HSE06 hybrid DFT predicts that Zn$_{2}$I$_{3}$F (space group Cmc2$_{1}$, no. 36) has a computed least direct gap of 3.03 eV, a computed band gap with spin-orbit coupling of 2.99 eV, a density of 3.83 g/cm³ and an energy above competing phases of 79 meV/atom. HSE06 hybrid DFT gives Mo$_{6}$AlMg$_{2}$BiO$_{24}$ (space group R3, no. 146) a computed least direct gap of 3.16 eV. HSE06 hybrid DFT predicts that TiMn$_{2}$Sr$_{6}$Ge$_{3}$O$_{18}$ (space group P3m1, no. 156) has a computed least direct gap of 2.86 eV. r2SCAN meta-GGA predicts that Cs3LiSi4 (space group P63mc) has a computed least direct gap of 0.32 eV and a computed band gap with spin-orbit coupling of 0.26 eV. GGA-PBEsol gives HfZrGe2O8 (space group I-4) a computed least direct gap of 4.14 eV. HSE06 hybrid DFT gives RaSiN$_{2}$ (space group Cmce, no. 64) a computed least direct gap of 4.01 eV. HSE06 hybrid DFT gives InSr$_{2}$NaAs$_{2}$Te (space group C2/m, no. 12) a computed least direct gap of 1.05 eV and a computed band gap with spin-orbit coupling of 0.93 eV. HSE06 hybrid DFT gives Cr$_{3}$Co$_{2}$O$_{12}$ (space group R$\bar{3}$, no. 148) a computed least direct gap of 3.17 eV. HSE06 hybrid DFT predicts that Al$_{2}$BiLaO$_{6}$ (space group Pmc2$_{1}$, no. 26) has a computed least direct gap of 5.12 eV, a density of 7.56 g/cm³ and an energy above competing phases of 46 meV/atom. HSE06 hybrid DFT gives IrAl$_{5}$Ga$_{2}$O$_{12}$ (space group P$\bar{1}$, no. 2) a computed least direct gap of 3.59 eV and a computed band gap with spin-orbit coupling of 3.33 eV. HSE06 hybrid DFT predicts that Ga$_{2}$Sr$_{3}$O$_{6}$ (space group I4/mmm, no. 139) has a computed least direct gap of 3.57 eV and a computed band gap with spin-orbit coupling of 2.85 eV. HSE06 hybrid DFT predicts that RhCaTeO$_{6}$ (space group P312, no. 149) has a computed least direct gap of 1.74 eV.